| Crystal | Space group | System | Theory | Remark | ΔE_sub [eV] |
|---|---|---|---|---|---|
| InGaAlP3 | Pm | point defect Si(Ga) (site 1 of 2), 1-in-4 replacement | PBEsol | doubtful | 1.23 |
| Zr2PtSi2 | P4/mbm | point defect Ir(Pt), 1-in-6 replacement | r2SCAN+SOC | - | -0.13 |
| BaSrAg2P2 | P-3m1 | point defect Ge(P), 1-in-8 replacement | HSE06 | doubtful: it includes the strain energy of another functional's geometry | 1.47 |
| Ti3InS6 | R-3 | point defect Ni(In), 1-in-4 replacement | BEEF-vdW | doubtful: it includes the strain energy of another functional's geometry | 1.95 |
| Sc4IrBi2 | C2/c | point defect Cu(Ir), 1-in-4 replacement | r²SCAN | - | 1.81 |
| Zr2FePt9 | P4/mmm | point defect Hf(Zr), 1-in-4 replacement | r²SCAN | not the ground state | -0.13 |
| Ga4SnSb2Te | I-42m | point defect As(Te), 1-in-4 replacement | PBEsol | - | 0.24 |
| SrPtCuGa2 | Cmme | point defect Ge(Ga) (5-fold site), 1-in-12 replacement | BEEF-vdW | doubtful: it includes the strain energy of another functional's geometry | -0.06 |